CsMgCl3 (space group R-3m) by DFT-LDA → average electron effective mass 0.41 m_0